crystal, theory, remark, H(TS) − H(separated reactants) at 298 K for triplet step 2 of 2 [kJ mol⁻¹]
vapor-phase exchange reaction [Mo(N(CH3)2)4] + Si2H6 → [MoH(N(CH3)2)3] + CH3N(CH3)SiH2SiH3, r²SCAN-D4//ωB97X-D3(BJ) (ωB97X-V for some structures), not checked against measurements, 31.8